| Crystal | Symmetry | System | Functional | Result |
|---|---|---|---|---|
| La2NiIrGa | P4/nmm | 193Ir Mössbauer spectrum | r2SCAN | isomer shift against Ir metal (Ir) 3.52 mm/s |
| Zr2Mn2Si2C | C2/m | - | r2SCAN | calculated band gap 0.00 eV |